Calculated properties

RPBE ΔSCF on r²SCAN+rVV10 geometries gives a surface Pt atom (bonded to 9 Pt, and to C of the adsorbate; 0.2 Å above the adsorbate-free surface's top heavy atom) beside the adsorbed product of the step GaMe3 → GaMe2* + Me* on bare Pt(111) (coverage 0.94 per nm²) (remark: its lab check passed, but had no case like this; the program warned about the relaxation's electronic state; the product may have lower forms) a Pt 4f7/2 BE (vs. EF, one-point calibration to experiment) of 71.44 eV and a binding energy offset of the platinum 4f7/2 photoemission peak from the substrate's own peak of 0.38 eV.